{"formula": "interstitially incorporated O2 molecule in amorphous-phase InGaZnO4", "case": "at the edge of a void, settling at charge 0 as a triplet O2 molecule attached by a 2.62 Å O–In bond, the remaining O having zero metal coordination", "xc": "DFT (r2SCAN)", "remark": "a learned potential made the glass; not checked against measurements, and a related check on crystals missed; one site in one model", "(−/0) CTL below the CBM [eV]": 0.46}